Calculated properties

ωB97X-D3(BJ) run on gaseous SnF4(SMe2), name: (dimethyl sulfide)tetrafluorotin finished: shortest Sn-F distance (center to ligand) = 1.896 Å, longest Sn-F distance (center to ligand) = 1.914 Å, Sn-S distance = 2.579 Å, smallest F-Sn-F angle = 97 degrees, largest F-Sn-F angle = 125 degrees, smallest F-Sn-S angle = 81 degrees
ωB97X-D3(BJ) run on gaseous SnF4(NH3), name: amminetetrafluorotin finished: shortest Sn-F distance (center to ligand) = 1.896 Å, longest Sn-F distance (center to ligand) = 1.911 Å, Sn-N distance = 2.257 Å, smallest F-Sn-F angle = 98 degrees, largest F-Sn-F angle = 118 degrees, smallest F-Sn-N angle = 82 degrees